Simulation summary

Crystal & Symmetry & Method & Bulk modulus [GPa] \\
\hline
triclinic barium platinum sulfide (BaPtS$_6$) & P$\bar{1}$ & r2SCAN+rVV10 & 24 \\
monoclinic thallium iron fluoride (TlFeF$_4$) & C2/c & r2SCAN+U & 37 \\
hexagonal hafnium iron selenide (Hf$_6$FeSe$_2$) & P$\bar{6}$2m & r²SCAN & 136 \\
cubic Hf-Co-Ir-In compound HfCoIrIn & F$\bar{4}$3m & r²SCAN & 182 \\
orthorhombic aluminum vanadium oxide (AlVO$_4$) & Pnc2 & r²SCAN & 215 \\
cubic Mg-Zr-Rh-Ga compound MgZrRhGa & F$\bar{4}$3m & r²SCAN & 124 \\
Fe2Ni5Ga & Fmmm & r²SCAN & 197 \\
tetragonal Fe-Pt-Zn compound FePt$_{12}$Zn$_3$ & P4/mmm & r²SCAN & 238 \\
rhombohedral silver hafnium nitride (AgHf$_4$N$_3$) & R$\bar{3}$m & r²SCAN & 198 \\
trigonal manganese rhodium germanide (Mn$_2$Rh$_3$Ge) & P$\bar{3}$m1 & r²SCAN & 195 \\
orthorhombic Zr-Rh-Cu compound ZrRhCu & Cmcm & r²SCAN & 168 \\
NiVAsO6 & P-31c & r2SCAN+U & 166 \\